Ga dangling bond back-bonded to three N atoms near the interface of SiO2 on the polar faces of GaN, 0.7 Å into the GaN from interface 1, the Ga face, (0001), of GaN against SiO2, total charge +1, reaction: Ga-H + H on an anion → bare Ga + H2 / DFT (r2SCAN) (remark: one path at one site in one model; the end is hardly a minimum; not checked against measurements) / reverse barrier: 0.01 eV / E_FS − E_IS: 0.46 eV
m-ZrO2, S_O center, charge 0, on the O site with 3 Zr at 2.05 to 2.16 Å, atom: O with 3 Zr at 2.04 to 2.28 Å, 2.8 Å from the defect / HSE06 ΔSCF on r2SCAN geometries (remark: such values missed their lab check) / O 1s XPS chemical shift vs. the equivalent site in the defect-free crystal: -0.27 eV / O 1s core-level shift with respect to the site-averaged pristine bulk value: -0.52 eV
a-In2O3, In atom (neighbours O at 2.02, 2.10, 2.14 and 2.22 Å; H at 1.82 Å; nearest metal In at 3.23 Å; 1.82 Å from the defect) at interstitial H (charge -1; as H on metal; nearest metals In at 1.8 Å, In at 1.9 Å, In at 3.2 Å, In at 3.3 Å and In at 3.4 Å) / LAK ΔSCF on r2SCAN geometries (remark: not checked against measurements; a learned potential made the glass; usually not the lowest form at this charge; includes a lasting rearrangement of the glass; without the cell's charged background, about 0.2 eV higher per unit of positive charge) / In 3d core-level shift (CLS) from the mean In binding energy in the pristine film: -0.18 eV
splitting of adsorbed PF3 into adsorbed PF2 and one fluorine adatom on the silicon-terminated (10-11) plane of hexagonal MoSi2 / harmonic transition-state theory on RPBE//rev-vdW-DF2 (remark: the surface itself rearranges) / log10 of the reverse rate constant in s⁻¹ at 300 °C, per site at unit coverages: 1.7